{"formula": "ScHfIn", "sg": "I4mm", "xc": "r²SCAN", "imaginary part of the interband dielectric function at 0.5 eV": 22, "imaginary part of the interband dielectric function at 0.75 eV": 31, "imaginary part of the interband dielectric function at 1 eV": 27, "imaginary part of the interband dielectric function at 1.25 eV": 23, "imaginary part of the interband dielectric function at 1.5 eV": 22, "imaginary part of the interband dielectric function at 2 eV": 20}
{"formula": "Sr₂CuAu", "sg": "P2₁/m, #11", "xc": "r²SCAN", "imaginary part of the interband dielectric function at 3 eV": 5.6, "imaginary part of the interband dielectric function at 5 eV": 2.5}
{"formula": "ordered Mg₀.₅Zn₀.₅Ga", "sg": "Pnma, #62", "xc": "r²SCAN", "imaginary part of the interband dielectric function at 0.5 eV": 65, "imaginary part of the interband dielectric function at 0.75 eV": 55, "imaginary part of the interband dielectric function at 1 eV": 64, "imaginary part of the interband dielectric function at 1.25 eV": 59, "imaginary part of the interband dielectric function at 1.5 eV": 61, "imaginary part of the interband dielectric function at 2 eV": 50}
{"formula": "Ti₃Sn", "sg": "Pm3̄n, #223", "xc": "r²SCAN", "imaginary part of the interband dielectric function at 3 eV": 14, "imaginary part of the interband dielectric function at 5 eV": 7.1}
{"formula": "La₂Mg₃In₄", "sg": "Cmce, #64", "xc": "r²SCAN", "imaginary part of the interband dielectric function at 3 eV": 12, "imaginary part of the interband dielectric function at 5 eV": 5.3}
{"formula": "Y₃Pt₁₂Sb", "sg": "P4/mmm, #123", "xc": "r²SCAN", "imaginary part of the interband dielectric function at 0.5 eV": 45, "imaginary part of the interband dielectric function at 0.75 eV": 37, "imaginary part of the interband dielectric function at 1 eV": 36, "imaginary part of the interband dielectric function at 1.25 eV": 29, "imaginary part of the interband dielectric function at 1.5 eV": 23, "imaginary part of the interband dielectric function at 2 eV": 24}
{"formula": "Pd₂AuSe₃", "sg": "P3̄m1, #164", "xc": "r²SCAN", "imaginary part of the interband dielectric function at 3 eV": 11, "imaginary part of the interband dielectric function at 5 eV": 4.5}
{"formula": "ScNi₅", "sg": "F4̄3m, #216", "xc": "r²SCAN", "imaginary part of the interband dielectric function at 0.5 eV": 98, "imaginary part of the interband dielectric function at 0.75 eV": 78, "imaginary part of the interband dielectric function at 1 eV": 61, "imaginary part of the interband dielectric function at 1.25 eV": 43, "imaginary part of the interband dielectric function at 1.5 eV": 35, "imaginary part of the interband dielectric function at 2 eV": 23}